compound  symmetry  system  method  result
O8Ru3W  #148  -  MACE-MPA-0 (machine-learned potential)  K_0 265 GPa
Ta2Nb2TiC5  Cm  -2.4% biaxial strain in the (010) plane  PET-OMAD-S (machine-learned potential)  strain-induced change in total energy 21.18 meV per atom; mean biaxial stress (tension positive) -13.70 GPa
Co2Fe3Ni  #65  -  DFT-PBE  density of states N(E) averaged over approximately E_F ± 0.2 eV 0.981 states/eV per atom; near-E_F spin polarization -71.95 %; maximum spin magnetic moment on a single atom 2.803 μ_B
BaNi5Sb3  #63  -  DFT-PBE  magnetization M 0.00 Bohr magnetons per atom